compound  case  functional  remark  result
gaseous InF3(SMe2)  name: (dimethyl sulfide)trifluoroindium  PBE0-D3(BJ)//ωB97X-D3(BJ)  not checked against measurements  vertical ionization energy 10.74 eV; adiabatic ionization potential (cation consists of loosely bound fragments) 9.28 eV; vertical electron affinity 0.27 eV; adiabatic electron affinity Eea 1.38 eV; anion VDE 2.77 eV
gaseous Cu(NH2)2  name: diamidocopper  PBE0-D3(BJ)//ωB97X-D3(BJ)  not checked against measurements; the double hybrid and the other functionals disagree  vertical ionization energy 8.08 eV; vertical electron affinity 1.13 eV; adiabatic electron affinity Eea 1.47 eV; anion VDE 2.28 eV
gaseous Ru(CO)3(PF3)  name: tricarbonyl(trifluorophosphine)ruthenium  B2GP-PLYP-D3(BJ)//ωB97X-D3(BJ)  not checked against measurements  vertical ionization energy 8.69 eV; adiabatic IE 7.80 eV; vertical electron affinity 1.64 eV; adiabatic electron affinity Eea 2.24 eV; anion VDE 2.84 eV
gaseous InF(NH2)2  name: diamidofluoroindium  B2GP-PLYP-D3(BJ)//ωB97X-D3(BJ)  not checked against measurements  vertical ionization energy 9.95 eV; adiabatic IE 9.02 eV; adiabatic electron affinity Eea 0.97 eV; anion VDE 2.01 eV
gaseous ZrOI2  name: diiodooxozirconium  ωB97M-V//ωB97X-D3(BJ)  not checked against measurements  vertical ionization energy 9.90 eV; adiabatic IE 9.22 eV; adiabatic electron affinity Eea 2.30 eV
gaseous WCl3(NH2)  name: amidotrichlorotungsten  ωB97M-V//ωB97X-D3(BJ)  not checked against measurements  vertical ionization energy 7.88 eV; adiabatic IE 7.47 eV; vertical electron affinity 1.16 eV; adiabatic electron affinity Eea 2.01 eV; anion VDE 2.83 eV
gaseous SH  name: sulfanyl radical  r2SCAN-D4//ωB97X-D3(BJ)  not checked against measurements  vertical ionization energy 10.39 eV; adiabatic IE 10.37 eV; vertical electron affinity 2.20 eV; anion VDE 2.20 eV
gaseous Sn(OtBu)2  name: bis(tert-butoxo)tin  r2SCAN-D4//ωB97X-D3(BJ)  not checked against measurements  vertical ionization energy 8.31 eV; adiabatic IE 8.20 eV; vertical electron affinity 0.47 eV; adiabatic electron affinity Eea 0.78 eV; anion VDE 1.04 eV
gaseous Ga(CH2tBu)Cl2  name: dichloro(neopentyl)gallium  B2GP-PLYP-D3(BJ)//ωB97X-D3(BJ)  -  vertical ionization energy 10.26 eV
gaseous Sn(vinyl)  name: vinyltin  ωB97M-V//ωB97X-D3(BJ)  not checked against measurements  vertical ionization energy 6.74 eV; adiabatic IE 6.69 eV; vertical electron affinity 0.93 eV; adiabatic electron affinity Eea 0.99 eV; anion VDE 1.01 eV
gaseous GaMe2(hfac)  name: (hexafluoroacetylacetonato)dimethylgallium  ωB97M-V//ωB97X-D3(BJ)  not checked against measurements  vertical ionization energy 9.62 eV; adiabatic IE 9.03 eV; vertical electron affinity 1.33 eV; adiabatic electron affinity Eea 1.94 eV; anion VDE 2.45 eV
gaseous BMe2(StBu)  name: (tert-butanethiolato)dimethylborane  r2SCAN-D4//ωB97X-D3(BJ)  not checked against measurements  vertical ionization energy 8.97 eV; adiabatic IE 8.34 eV